First-principles data

compound; system; method; remark; total ionization cross section at an incident electron energy of 50 eV [Å²]; total ionization cross section at an incident electron energy of 70 eV [Å²]; total ionization cross section at an incident electron energy of 100 eV [Å²]; total ionization cross section at an incident electron energy of 200 eV [Å²]; total ionization cross section at an incident electron energy of 500 eV [Å²]; total ionization cross section at an incident electron energy of 1000 eV [Å²]
gaseous CoCp(NMe3); name: (cyclopentadienyl)(trimethylamine)cobalt; binary-encounter-Bethe (BEB) theory on G0W0 levels//ωB97X-D3(BJ); not checked against measurements; 28.1; 29.9; 29.4; 24.2; 14.8; 9.12
gaseous Au(PH3); name: (phosphine)gold; binary-encounter-Bethe (BEB) theory on G0W0 levels//ωB97X-D3(BJ); not checked against measurements; 12.4; 12.6; 12.0; 9.38; 5.48; 3.31